Relaxed structures from a DFT study of these cases:
- a 2-atom Pd cluster on Mo(110), with half a layer of O in threefold hollows (2×1)
- a single Pd adatom on Mo(110), with half a layer of O in threefold hollows (2×1)
- a 3-atom Pd cluster on Mo(110), with half a layer of O in threefold hollows (2×1)

They can include metastable forms and reference structures, such as a clean host or a free molecule. Learned potentials proposed many of the starting structures, and made any amorphous part.

A slab (Mo64O8Pd), relaxed in r2SCAN+rVV10 with the first 32 atoms held:
73
Lattice="10.8912 0 0 -3.6304 10.2683 0 0 0 26.3" pbc="T T F"
Mo 0.908 1.284 2
Mo 3.63 1.284 2
Mo 6.353 1.284 2
Mo 9.076 1.284 2
Mo 0 3.851 2
Mo 2.723 3.851 2
Mo 5.446 3.851 2
Mo 8.168 3.851 2
Mo -0.908 6.418 2
Mo 1.815 6.418 2
Mo 4.538 6.418 2
Mo 7.261 6.418 2
Mo -1.815 8.985 2
Mo 0.908 8.985 2
Mo 3.63 8.985 2
Mo 6.353 8.985 2
Mo 0 0 4.223
Mo 2.723 0 4.223
Mo 5.446 0 4.223
Mo 8.168 0 4.223
Mo -0.908 2.567 4.223
Mo 1.815 2.567 4.223
Mo 4.538 2.567 4.223
Mo 7.261 2.567 4.223
Mo -1.815 5.134 4.223
Mo 0.908 5.134 4.223
Mo 3.63 5.134 4.223
Mo 6.353 5.134 4.223
Mo -2.723 7.701 4.223
Mo 0 7.701 4.223
Mo 2.723 7.701 4.223
Mo 5.446 7.701 4.223
Mo 3.615 1.299 6.42
Mo 9.062 1.299 6.442
Mo 2.698 3.86 6.415
Mo 8.14 3.872 6.443
Mo 1.797 6.434 6.424
Mo 0.893 9.003 6.428
Mo 6.331 8.993 6.434
Mo 0.898 1.293 6.483
Mo 6.351 1.287 6.484
Mo 5.431 3.846 6.462
Mo -0.014 3.864 6.482
Mo -0.916 6.431 6.496
Mo 4.536 6.421 6.486
Mo 7.247 6.433 6.463
Mo -1.804 9.012 6.455
Mo 3.631 8.985 6.486
Mo 10.799 0.049 8.64
Mo 5.345 0.079 8.627
Mo 4.419 2.645 8.613
Mo 9.86 2.691 8.633
Mo 3.505 5.201 8.603
Mo 2.627 7.783 8.629
Mo 8.083 7.864 8.625
Mo 1.828 2.535 8.691
Mo 7.265 2.533 8.702
Mo 0.912 5.11 8.687
Mo 6.329 5.067 8.722
Mo 8.971 5.195 8.695
Mo 5.485 7.649 8.741
Mo 0.026 7.68 8.694
Mo 4.565 10.223 8.703
Mo -0.884 10.251 8.687
O 1.291 0.919 9.809
O 6.757 0.901 9.81
O 5.808 3.438 9.83
O 0.41 3.485 9.813
O 4.838 5.997 9.822
O -0.475 6.063 9.833
O 4.036 8.611 9.83
O -1.341 8.654 9.838
Pd 7.524 6.401 10.635

A slab (Mo64O8Pd), relaxed in RPBE with the first 32 atoms held:
73
Lattice="10.8912 0 0 -3.6304 10.2683 0 0 0 26.3" pbc="T T F"
Mo 0.908 1.284 2
Mo 3.63 1.284 2
Mo 6.353 1.284 2
Mo 9.076 1.284 2
Mo 0 3.851 2
Mo 2.723 3.851 2
Mo 5.446 3.851 2
Mo 8.168 3.851 2
Mo -0.908 6.418 2
Mo 1.815 6.418 2
Mo 4.538 6.418 2
Mo 7.261 6.418 2
Mo -1.815 8.985 2
Mo 0.908 8.985 2
Mo 3.63 8.985 2
Mo 6.353 8.985 2
Mo 0 0 4.223
Mo 2.723 0 4.223
Mo 5.446 0 4.223
Mo 8.168 0 4.223
Mo -0.908 2.567 4.223
Mo 1.815 2.567 4.223
Mo 4.538 2.567 4.223
Mo 7.261 2.567 4.223
Mo -1.815 5.134 4.223
Mo 0.908 5.134 4.223
Mo 3.63 5.134 4.223
Mo 6.353 5.134 4.223
Mo -2.723 7.701 4.223
Mo 0 7.701 4.223
Mo 2.723 7.701 4.223
Mo 5.446 7.701 4.223
Mo 2.695 3.858 6.449
Mo 0.897 1.29 6.527
Mo 3.611 1.299 6.456
Mo 6.351 1.287 6.528
Mo 9.059 1.299 6.482
Mo 5.431 3.847 6.504
Mo -0.018 3.864 6.526
Mo 8.136 3.875 6.491
Mo -0.917 6.431 6.543
Mo 1.794 6.434 6.461
Mo 4.537 6.419 6.53
Mo 7.246 6.431 6.511
Mo -1.805 9.006 6.498
Mo 0.89 9.004 6.465
Mo 3.632 8.984 6.531
Mo 6.331 8.99 6.481
Mo 5.342 0.087 8.7
Mo 10.793 0.058 8.716
Mo 4.415 2.655 8.685
Mo 9.853 2.69 8.706
Mo 3.497 5.202 8.672
Mo 2.623 7.793 8.701
Mo 8.077 7.85 8.716
Mo 1.813 2.539 8.763
Mo 7.251 2.544 8.781
Mo 0.905 5.115 8.76
Mo 6.321 5.085 8.812
Mo 8.969 5.211 8.789
Mo 0.02 7.689 8.768
Mo 5.471 7.661 8.824
Mo 4.553 10.236 8.781
Mo -0.895 10.255 8.759
O 1.293 0.919 9.921
O 6.754 0.908 9.925
O 5.799 3.441 9.944
O 0.407 3.487 9.923
O 4.809 5.997 9.933
O 4.034 8.62 9.945
O -0.457 6.069 9.95
O -1.333 8.663 9.95
Pd 7.51 6.413 10.799

A slab (Mo64O8Pd), relaxed in PBEsol with the first 32 atoms held:
73
Lattice="10.8912 0 0 -3.6304 10.2683 0 0 0 26.3" pbc="T T F"
Mo 0.908 1.284 2
Mo 3.63 1.284 2
Mo 6.353 1.284 2
Mo 9.076 1.284 2
Mo 0 3.851 2
Mo 2.723 3.851 2
Mo 5.446 3.851 2
Mo 8.168 3.851 2
Mo -0.908 6.418 2
Mo 1.815 6.418 2
Mo 4.538 6.418 2
Mo 7.261 6.418 2
Mo -1.815 8.985 2
Mo 0.908 8.985 2
Mo 3.63 8.985 2
Mo 6.353 8.985 2
Mo 0 0 4.223
Mo 2.723 0 4.223
Mo 5.446 0 4.223
Mo 8.168 0 4.223
Mo -0.908 2.567 4.223
Mo 1.815 2.567 4.223
Mo 4.538 2.567 4.223
Mo 7.261 2.567 4.223
Mo -1.815 5.134 4.223
Mo 0.908 5.134 4.223
Mo 3.63 5.134 4.223
Mo 6.353 5.134 4.223
Mo -2.723 7.701 4.223
Mo 0 7.701 4.223
Mo 2.723 7.701 4.223
Mo 5.446 7.701 4.223
Mo 3.613 1.3 6.398
Mo 9.061 1.3 6.422
Mo 5.427 3.845 6.436
Mo 2.696 3.861 6.395
Mo 8.137 3.873 6.424
Mo 1.796 6.435 6.403
Mo 7.247 6.433 6.447
Mo -1.806 9.015 6.429
Mo 0.892 9.004 6.408
Mo 6.33 8.993 6.415
Mo 0.894 1.296 6.459
Mo 6.348 1.288 6.46
Mo -0.019 3.867 6.458
Mo -0.919 6.435 6.472
Mo 4.533 6.422 6.464
Mo 3.629 8.985 6.462
Mo 5.35 0.087 8.585
Mo 10.803 0.064 8.599
Mo 1.815 2.546 8.642
Mo 4.421 2.652 8.57
Mo 9.863 2.702 8.592
Mo 0.898 5.119 8.639
Mo 3.504 5.207 8.563
Mo 0.016 7.69 8.645
Mo 2.633 7.793 8.586
Mo 8.092 7.883 8.589
Mo -0.896 10.263 8.635
Mo 7.251 2.538 8.654
Mo 6.309 5.07 8.674
Mo 8.973 5.207 8.653
Mo 5.475 7.656 8.697
Mo 4.553 10.231 8.655
O 1.302 0.924 9.763
O 6.766 0.902 9.766
O 5.812 3.436 9.786
O 0.417 3.489 9.767
O 4.844 5.998 9.778
O -0.468 6.068 9.786
O 4.045 8.612 9.784
O -1.325 8.665 9.793
Pd 7.51 6.405 10.559

A slab (Mo64O8Pd2), relaxed in r2SCAN+rVV10 with the first 32 atoms held:
74
Lattice="10.8912 0 0 -3.6304 10.2683 0 0 0 26.3" pbc="T T F"
Mo 0.908 1.284 2
Mo 3.63 1.284 2
Mo 6.353 1.284 2
Mo 9.076 1.284 2
Mo 0 3.851 2
Mo 2.723 3.851 2
Mo 5.446 3.851 2
Mo 8.168 3.851 2
Mo -0.908 6.418 2
Mo 1.815 6.418 2
Mo 4.538 6.418 2
Mo 7.261 6.418 2
Mo -1.815 8.985 2
Mo 0.908 8.985 2
Mo 3.63 8.985 2
Mo 6.353 8.985 2
Mo 0 0 4.223
Mo 2.723 0 4.223
Mo 5.446 0 4.223
Mo 8.168 0 4.223
Mo -0.908 2.567 4.223
Mo 1.815 2.567 4.223
Mo 4.538 2.567 4.223
Mo 7.261 2.567 4.223
Mo -1.815 5.134 4.223
Mo 0.908 5.134 4.223
Mo 3.63 5.134 4.223
Mo 6.353 5.134 4.223
Mo -2.723 7.701 4.223
Mo 0 7.701 4.223
Mo 2.723 7.701 4.223
Mo 5.446 7.701 4.223
Mo 9.075 1.29 6.431
Mo 8.151 3.841 6.404
Mo -0.025 3.855 6.438
Mo 2.715 3.853 6.448
Mo 7.27 6.408 6.421
Mo 0.903 9.001 6.41
Mo 6.368 8.979 6.434
Mo 0.903 1.29 6.506
Mo 3.626 1.304 6.469
Mo 6.345 1.286 6.476
Mo 5.465 3.849 6.469
Mo -0.906 6.434 6.45
Mo 1.806 6.424 6.469
Mo 4.55 6.419 6.504
Mo -1.824 8.982 6.465
Mo 3.638 8.995 6.476
Mo 9.896 2.62 8.611
Mo 3.606 5.124 8.647
Mo -1.816 5.161 8.555
Mo 0.053 7.835 8.585
Mo 1.799 10.248 8.642
Mo 10.822 0.043 8.671
Mo 7.251 2.44 8.678
Mo 1.687 2.666 8.685
Mo 6.435 5.046 8.702
Mo 0.905 5.153 8.688
Mo 5.542 7.591 8.685
Mo 8.137 7.718 8.689
Mo 2.633 7.806 8.69
Mo 4.6 10.163 8.675
Mo -0.814 10.255 8.677
Mo 4.401 2.684 8.793
O 6.776 0.804 9.832
O 3.078 1.649 9.837
O 0.306 1.685 9.822
O 5.047 5.969 9.828
O 2.273 6.117 9.825
O 4.155 8.548 9.824
O -2.292 9.334 9.805
O 5.872 3.393 9.866
Pd -0.872 6.424 10.537
Pd 8.501 3.908 10.628

A slab (Mo64O8Pd2), relaxed in RPBE with the first 32 atoms held:
74
Lattice="10.8912 0 0 -3.6304 10.2683 0 0 0 26.3" pbc="T T F"
Mo 0.908 1.284 2
Mo 3.63 1.284 2
Mo 6.353 1.284 2
Mo 9.076 1.284 2
Mo 0 3.851 2
Mo 2.723 3.851 2
Mo 5.446 3.851 2
Mo 8.168 3.851 2
Mo -0.908 6.418 2
Mo 1.815 6.418 2
Mo 4.538 6.418 2
Mo 7.261 6.418 2
Mo -1.815 8.985 2
Mo 0.908 8.985 2
Mo 3.63 8.985 2
Mo 6.353 8.985 2
Mo 0 0 4.223
Mo 2.723 0 4.223
Mo 5.446 0 4.223
Mo 8.168 0 4.223
Mo -0.908 2.567 4.223
Mo 1.815 2.567 4.223
Mo 4.538 2.567 4.223
Mo 7.261 2.567 4.223
Mo -1.815 5.134 4.223
Mo 0.908 5.134 4.223
Mo 3.63 5.134 4.223
Mo 6.353 5.134 4.223
Mo -2.723 7.701 4.223
Mo 0 7.701 4.223
Mo 2.723 7.701 4.223
Mo 5.446 7.701 4.223
Mo 8.15 3.842 6.444
Mo 0.903 8.999 6.447
Mo 3.624 1.304 6.514
Mo 6.348 1.285 6.514
Mo 9.073 1.292 6.47
Mo 5.466 3.847 6.513
Mo -0.026 3.858 6.481
Mo 2.714 3.855 6.489
Mo -0.91 6.43 6.492
Mo 1.808 6.422 6.515
Mo 4.55 6.418 6.549
Mo 7.271 6.406 6.463
Mo -1.826 8.983 6.511
Mo 3.637 8.993 6.518
Mo 6.367 8.979 6.472
Mo 0.901 1.291 6.551
Mo -1.82 5.161 8.648
Mo 10.826 0.046 8.746
Mo 9.893 2.621 8.684
Mo 3.606 5.136 8.726
Mo 0.047 7.829 8.652
Mo 4.592 10.161 8.748
Mo 1.8 10.256 8.711
Mo 7.247 2.445 8.758
Mo 1.688 2.659 8.763
Mo 6.43 5.043 8.782
Mo 0.9 5.162 8.77
Mo 5.534 7.593 8.757
Mo 8.141 7.724 8.767
Mo 2.64 7.801 8.77
Mo -0.818 10.26 8.757
Mo 4.401 2.676 8.867
O 6.781 0.8 9.94
O 0.288 1.695 9.934
O 5.063 5.972 9.942
O 2.274 6.103 9.946
O 4.167 8.552 9.942
O -2.311 9.333 9.925
O 3.075 1.658 9.961
O 5.866 3.387 9.977
Pd -0.875 6.445 10.684
Pd 8.57 3.873 10.778

A slab (Mo64O8Pd2), relaxed in PBEsol with the first 32 atoms held:
74
Lattice="10.8912 0 0 -3.6304 10.2683 0 0 0 26.3" pbc="T T F"
Mo 0.908 1.284 2
Mo 3.63 1.284 2
Mo 6.353 1.284 2
Mo 9.076 1.284 2
Mo 0 3.851 2
Mo 2.723 3.851 2
Mo 5.446 3.851 2
Mo 8.168 3.851 2
Mo -0.908 6.418 2
Mo 1.815 6.418 2
Mo 4.538 6.418 2
Mo 7.261 6.418 2
Mo -1.815 8.985 2
Mo 0.908 8.985 2
Mo 3.63 8.985 2
Mo 6.353 8.985 2
Mo 0 0 4.223
Mo 2.723 0 4.223
Mo 5.446 0 4.223
Mo 8.168 0 4.223
Mo -0.908 2.567 4.223
Mo 1.815 2.567 4.223
Mo 4.538 2.567 4.223
Mo 7.261 2.567 4.223
Mo -1.815 5.134 4.223
Mo 0.908 5.134 4.223
Mo 3.63 5.134 4.223
Mo 6.353 5.134 4.223
Mo -2.723 7.701 4.223
Mo 0 7.701 4.223
Mo 2.723 7.701 4.223
Mo 5.446 7.701 4.223
Mo 3.626 1.306 6.448
Mo 6.346 1.286 6.446
Mo 9.075 1.291 6.412
Mo 5.464 3.849 6.447
Mo 8.148 3.84 6.381
Mo -0.024 3.856 6.417
Mo 2.714 3.854 6.429
Mo -0.904 6.436 6.423
Mo 7.269 6.409 6.401
Mo -1.825 8.983 6.447
Mo 0.905 9.003 6.388
Mo 6.368 8.979 6.413
Mo 0.903 1.29 6.484
Mo 1.808 6.423 6.451
Mo 4.548 6.42 6.482
Mo 3.637 8.993 6.453
Mo -1.815 5.165 8.498
Mo 0.055 7.84 8.541
Mo 10.832 0.042 8.627
Mo 7.239 2.438 8.636
Mo 9.894 2.623 8.571
Mo 1.686 2.661 8.64
Mo 3.608 5.138 8.608
Mo 0.903 5.172 8.648
Mo 5.534 7.593 8.641
Mo 8.149 7.726 8.649
Mo 4.581 10.157 8.628
Mo -0.82 10.264 8.641
Mo 1.799 10.262 8.59
Mo 4.399 2.665 8.749
Mo 6.431 5.041 8.663
Mo 2.642 7.796 8.655
O 6.789 0.8 9.784
O 0.297 1.689 9.772
O 3.054 1.663 9.795
O 5.867 3.385 9.816
O 5.057 5.968 9.785
O 2.282 6.111 9.786
O 4.162 8.546 9.784
O -2.3 9.343 9.763
Pd -0.885 6.414 10.472
Pd 8.493 3.927 10.552

A slab (Mo64O8Pd3), relaxed in r2SCAN+rVV10 with the first 32 atoms held:
75
Lattice="10.8912 0 0 -3.6304 10.2683 0 0 0 26.3" pbc="T T F"
Mo 0.908 1.284 2
Mo 3.63 1.284 2
Mo 6.353 1.284 2
Mo 9.076 1.284 2
Mo 0 3.851 2
Mo 2.723 3.851 2
Mo 5.446 3.851 2
Mo 8.168 3.851 2
Mo -0.908 6.418 2
Mo 1.815 6.418 2
Mo 4.538 6.418 2
Mo 7.261 6.418 2
Mo -1.815 8.985 2
Mo 0.908 8.985 2
Mo 3.63 8.985 2
Mo 6.353 8.985 2
Mo 0 0 4.223
Mo 2.723 0 4.223
Mo 5.446 0 4.223
Mo 8.168 0 4.223
Mo -0.908 2.567 4.223
Mo 1.815 2.567 4.223
Mo 4.538 2.567 4.223
Mo 7.261 2.567 4.223
Mo -1.815 5.134 4.223
Mo 0.908 5.134 4.223
Mo 3.63 5.134 4.223
Mo 6.353 5.134 4.223
Mo -2.723 7.701 4.223
Mo 0 7.701 4.223
Mo 2.723 7.701 4.223
Mo 5.446 7.701 4.223
Mo 9.073 1.294 6.428
Mo -0.023 3.855 6.434
Mo 2.718 3.85 6.449
Mo 8.154 3.851 6.401
Mo -0.917 6.415 6.408
Mo 7.269 6.41 6.418
Mo 0.906 9.004 6.413
Mo 6.365 8.98 6.432
Mo 0.908 1.285 6.509
Mo 3.623 1.299 6.483
Mo 6.358 1.301 6.455
Mo 5.469 3.849 6.468
Mo 1.811 6.421 6.477
Mo 4.543 6.423 6.508
Mo -1.825 8.987 6.474
Mo 3.633 8.992 6.491
Mo -1.801 5.184 8.538
Mo 0.02 7.774 8.536
Mo 5.443 0.007 8.633
Mo 9.898 2.627 8.601
Mo 3.612 5.123 8.643
Mo 10.818 0.045 8.665
Mo 7.246 2.435 8.667
Mo 1.697 2.653 8.677
Mo 6.443 5.048 8.701
Mo 0.908 5.165 8.693
Mo 5.529 7.593 8.68
Mo 8.147 7.728 8.69
Mo 2.633 7.784 8.745
Mo -0.82 10.246 8.739
Mo 4.587 10.16 8.675
Mo 4.408 2.659 8.799
O 6.81 0.823 9.847
O 0.295 1.693 9.819
O 5.059 5.965 9.829
O 4.172 8.548 9.849
O -2.341 9.351 9.829
O 3.057 1.674 9.866
O 5.873 3.39 9.862
O 2.304 6.073 9.853
Pd 8.499 3.952 10.601
Pd -0.857 6.448 10.576
Pd 0.811 8.876 10.659

A slab (Mo64O8Pd3), relaxed in r2SCAN+rVV10 with the first 32 atoms held:
75
Lattice="10.8912 0 0 -3.6304 10.2683 0 0 0 26.3" pbc="T T F"
Mo 0.908 1.284 2
Mo 3.63 1.284 2
Mo 6.353 1.284 2
Mo 9.076 1.284 2
Mo 0 3.851 2
Mo 2.723 3.851 2
Mo 5.446 3.851 2
Mo 8.168 3.851 2
Mo -0.908 6.418 2
Mo 1.815 6.418 2
Mo 4.538 6.418 2
Mo 7.261 6.418 2
Mo -1.815 8.985 2
Mo 0.908 8.985 2
Mo 3.63 8.985 2
Mo 6.353 8.985 2
Mo 0 0 4.223
Mo 2.723 0 4.223
Mo 5.446 0 4.223
Mo 8.168 0 4.223
Mo -0.908 2.567 4.223
Mo 1.815 2.567 4.223
Mo 4.538 2.567 4.223
Mo 7.261 2.567 4.223
Mo -1.815 5.134 4.223
Mo 0.908 5.134 4.223
Mo 3.63 5.134 4.223
Mo 6.353 5.134 4.223
Mo -2.723 7.701 4.223
Mo 0 7.701 4.223
Mo 2.723 7.701 4.223
Mo 5.446 7.701 4.223
Mo 9.073 1.277 6.395
Mo 8.161 3.854 6.396
Mo 7.276 6.408 6.417
Mo 0.905 9.01 6.406
Mo 6.368 8.97 6.423
Mo 0.917 1.281 6.509
Mo 3.618 1.31 6.495
Mo 6.365 1.314 6.462
Mo -0.027 3.854 6.46
Mo 2.71 3.855 6.462
Mo 5.463 3.857 6.466
Mo -0.929 6.388 6.458
Mo 1.825 6.434 6.455
Mo 4.539 6.431 6.503
Mo -1.821 8.983 6.47
Mo 3.634 8.999 6.483
Mo 0.036 7.807 8.522
Mo 5.446 0.024 8.616
Mo 10.829 0.011 8.644
Mo 7.28 2.465 8.649
Mo 9.884 2.561 8.564
Mo 3.593 5.134 8.643
Mo 9.034 5.103 8.629
Mo 1.718 2.672 8.707
Mo 6.43 5.052 8.662
Mo 0.93 5.222 8.723
Mo 5.528 7.609 8.666
Mo -2.724 7.722 8.689
Mo 2.633 7.793 8.738
Mo 4.587 10.163 8.66
Mo 2.813 0.004 8.752
Mo 4.419 2.665 8.82
O 6.82 0.85 9.819
O 0.285 1.641 9.814
O 5.928 3.43 9.84
O 5.066 5.972 9.802
O 4.174 8.565 9.841
O -2.348 9.343 9.828
O 3.066 1.686 9.901
O 2.338 6.117 9.878
Pd -0.354 3.953 10.648
Pd -0.848 6.598 10.56
Pd 0.824 8.926 10.663

A slab (Mo64O8Pd3), relaxed in RPBE with the first 32 atoms held:
75
Lattice="10.8912 0 0 -3.6304 10.2683 0 0 0 26.3" pbc="T T F"
Mo 0.908 1.284 2
Mo 3.63 1.284 2
Mo 6.353 1.284 2
Mo 9.076 1.284 2
Mo 0 3.851 2
Mo 2.723 3.851 2
Mo 5.446 3.851 2
Mo 8.168 3.851 2
Mo -0.908 6.418 2
Mo 1.815 6.418 2
Mo 4.538 6.418 2
Mo 7.261 6.418 2
Mo -1.815 8.985 2
Mo 0.908 8.985 2
Mo 3.63 8.985 2
Mo 6.353 8.985 2
Mo 0 0 4.223
Mo 2.723 0 4.223
Mo 5.446 0 4.223
Mo 8.168 0 4.223
Mo -0.908 2.567 4.223
Mo 1.815 2.567 4.223
Mo 4.538 2.567 4.223
Mo 7.261 2.567 4.223
Mo -1.815 5.134 4.223
Mo 0.908 5.134 4.223
Mo 3.63 5.134 4.223
Mo 6.353 5.134 4.223
Mo -2.723 7.701 4.223
Mo 0 7.701 4.223
Mo 2.723 7.701 4.223
Mo 5.446 7.701 4.223
Mo 8.153 3.853 6.438
Mo -0.918 6.414 6.448
Mo 3.621 1.299 6.529
Mo 6.359 1.299 6.49
Mo 9.072 1.295 6.466
Mo 5.469 3.846 6.511
Mo -0.023 3.857 6.474
Mo 2.718 3.852 6.49
Mo 1.811 6.421 6.524
Mo 7.269 6.409 6.458
Mo -1.824 8.986 6.522
Mo 0.905 9.002 6.456
Mo 3.633 8.99 6.534
Mo 6.364 8.98 6.469
Mo 0.906 1.287 6.554
Mo 4.544 6.422 6.552
Mo -1.809 5.175 8.62
Mo 0.02 7.774 8.62
Mo 5.442 0.018 8.706
Mo 10.823 0.047 8.737
Mo 7.241 2.439 8.742
Mo 9.893 2.629 8.672
Mo 3.615 5.136 8.721
Mo 4.58 10.156 8.745
Mo 1.696 2.647 8.752
Mo 6.439 5.042 8.78
Mo 0.905 5.174 8.773
Mo 5.525 7.594 8.751
Mo 8.151 7.732 8.768
Mo 2.641 7.779 8.835
Mo -0.826 10.254 8.832
Mo 4.406 2.648 8.87
O 0.271 1.705 9.93
O 5.078 5.967 9.944
O 6.825 0.822 9.953
O 3.046 1.694 9.993
O 5.865 3.381 9.972
O 2.307 6.048 9.975
O 4.193 8.551 9.967
O -2.369 9.349 9.952
Pd 8.538 3.935 10.749
Pd -0.882 6.446 10.715
Pd 0.813 8.89 10.798

A slab (Mo64O8Pd3), relaxed in PBEsol with the first 32 atoms held:
75
Lattice="10.8912 0 0 -3.6304 10.2683 0 0 0 26.3" pbc="T T F"
Mo 0.908 1.284 2
Mo 3.63 1.284 2
Mo 6.353 1.284 2
Mo 9.076 1.284 2
Mo 0 3.851 2
Mo 2.723 3.851 2
Mo 5.446 3.851 2
Mo 8.168 3.851 2
Mo -0.908 6.418 2
Mo 1.815 6.418 2
Mo 4.538 6.418 2
Mo 7.261 6.418 2
Mo -1.815 8.985 2
Mo 0.908 8.985 2
Mo 3.63 8.985 2
Mo 6.353 8.985 2
Mo 0 0 4.223
Mo 2.723 0 4.223
Mo 5.446 0 4.223
Mo 8.168 0 4.223
Mo -0.908 2.567 4.223
Mo 1.815 2.567 4.223
Mo 4.538 2.567 4.223
Mo 7.261 2.567 4.223
Mo -1.815 5.134 4.223
Mo 0.908 5.134 4.223
Mo 3.63 5.134 4.223
Mo 6.353 5.134 4.223
Mo -2.723 7.701 4.223
Mo 0 7.701 4.223
Mo 2.723 7.701 4.223
Mo 5.446 7.701 4.223
Mo 6.359 1.3 6.426
Mo 9.074 1.295 6.411
Mo 5.468 3.849 6.448
Mo -0.021 3.856 6.413
Mo 2.718 3.851 6.431
Mo 8.151 3.85 6.381
Mo -0.917 6.416 6.377
Mo 7.267 6.411 6.399
Mo 0.907 9.007 6.394
Mo 6.365 8.979 6.411
Mo 0.908 1.285 6.485
Mo 3.622 1.301 6.461
Mo 1.814 6.419 6.456
Mo 4.541 6.424 6.484
Mo -1.828 8.989 6.452
Mo 3.633 8.991 6.467
Mo -1.798 5.189 8.485
Mo 0.013 7.763 8.48
Mo 5.444 0.027 8.589
Mo 10.83 0.044 8.621
Mo 7.237 2.437 8.626
Mo 1.697 2.644 8.632
Mo 9.898 2.63 8.562
Mo 3.614 5.142 8.604
Mo 5.52 7.596 8.636
Mo 4.571 10.155 8.628
Mo 6.437 5.044 8.662
Mo 0.907 5.183 8.654
Mo -2.733 7.736 8.651
Mo 2.639 7.777 8.71
Mo -0.826 10.256 8.701
Mo 4.409 2.639 8.753
O 6.825 0.821 9.802
O 0.286 1.696 9.771
O 3.039 1.686 9.823
O 5.869 3.385 9.812
O 5.069 5.964 9.788
O 2.309 6.07 9.814
O 4.179 8.546 9.807
O -2.344 9.359 9.787
Pd 8.497 3.971 10.53
Pd -0.866 6.448 10.517
Pd 0.793 8.859 10.585
